First-principles data

Crystal & Space group & Case & Theory & Remark & Theoretical smallest valence-to-conduction band gap at the same k-point [eV] & expt. \\
\hline
Cd4Si3GeN8 & P1 & - & r²SCAN & - & 2.302 & - \\
Na₃SbSeS₃ & R3m, no. 160 & - & PBE & - & 1.659 & - \\
cubic ZrBaO₃ & - & +4.5% biaxial strain in the (001) plane, other dimensions held & HSE06@PBE & - & 4.944 & unstrained ZrBaO3 (cubic perovskite, Pm-3m): smallest direct gap 5.3 eV (Gamma-Gamma) \\
ordered Ba₀.₅Sr₀.₅ZrO₃ & Amm2, no. 38 & +3.6% biaxial strain in the (001) plane, other dimensions held & PBEsol & - & 3.301 & - \\
ordered Sr₃Si₀.₅Ge₀.₅O & Imm2, no. 44 & - & BLYP+D3(BJ) & - & 0.215 & - \\
ScGa2AlO6 & R3 & +3.6% shear strain between [11-20] and [1-100] & GLLB-SC & - & 6.407 & - \\
AlBN₂ & P3m1, no. 156 & at 16 GPa & PBEsol+D3(BJ) & - & 5.418 & - \\
Mg2CdHg3O6 & R3 & +2% biaxial strain in the (0001) plane & HSE06+D3(BJ) & - & 0.673 & - \\
PbCdSeTe & P3m1, no. 156 & - & revPBE+D3(BJ) & - & 1.073 & - \\
Ge-I & - & - & r2SCAN+rVV10 & - & 0.434 & - \\
CaH₄ZnO₄ & - & 2D slab & HSE06@PBE & - & 4.730 & - \\
Li₁₂TeMoN₈ & P4̄m2, no. 115 & - & PBEsol & doubtful & 2.567 & - \\